Simulation summary

HSE12 gives a (001)-oriented film of ScAlN2 (scandium aluminum nitride) (thickness ≈ 8 Å, indexed as {100} in the underlying cubic cell, Y substituted for the outermost Sc) a theoretical lowest direct band-gap energy E_dir of 0.446 eV. MACE-MPA-0 (machine-learned potential) gives intermetallic Fe2CoPt5Ni4 [P1, triclinic] an atomic volume of 13.4 Å³ per atom. DFT-r2SCAN predicts that a 2D sheet of HfSn2Se6 (hafnium tin selenide) has a theoretical max. energy gap near E_F of 0.726 eV and a theoretical HOMO-LUMO gap of 0.726 eV. DFT-PBEsol predicts that the (100) surface of TiWO3 (titanium tungsten oxide) [C2/m, monoclinic] (5.2 Å thick film) has a surface formation energy of 1.32 J m⁻². DFT-HSE06 gives Al2GeO5 [Pnnm, orthorhombic] a median of the energy distribution of optical transitions of 14.01 eV. r2SCAN+SOC gives the intermetallic Ti6Ta2Mo (11-20) surface [P-3, trigonal] (15.7 Å thick film) (remark: doubtful: it includes the strain energy of another functional's geometry) a surface formation energy of 2.24 J m⁻². r2SCAN-L predicts that selenium replacing bromine (site 3 of 4) in Sc7CBr12 [R3, rhombohedral] (substituted fraction x = 1/24) (remark: doubtful: it includes the strain energy of another functional's geometry) has a substitution energy E_sub of 0.51 eV. DFT-r2SCAN predicts that lead replacing indium (site 1 of 6) in In3AlN4 (indium aluminum nitride) [P3m1, trigonal] (substituted fraction x = 1/18) has an a-axis length of 3.442 Å, a c-axis lattice parameter of 22.45 Å, an average nearest-neighbor distance at the 4-coordinate dopant site of 2.208 Å and an atomic volume change ΔΩ/Ω_0 of 0.853 %. revTPSS gives a 2D sheet of InSbSSe2 [P3m1, trigonal] (thickness 1 layer) a CBM effective mass of 0.16 mₑ. SCAN+rVV10 gives intermetallic CaMg3La2Pt4 [C222, orthorhombic] an atomic volume of 21.6 Å³ per atom. DFT-r2SCAN predicts that cobalt replacing copper in intermetallic FeCu2Al4 [I4/mmm, tetragonal] (dopant: Co, 10%) has a density of states N(E) averaged over approximately E_F ± 0.4 eV of 0.485 states/eV per atom. DFT-r2SCAN gives rhodium replacing silicon in β-Lu2Si2O7 (substituted fraction x = 1/6) a net spin magnetisation per cell of 1 μ_B and a maximum site-projected spin moment of 0.502 μ_B.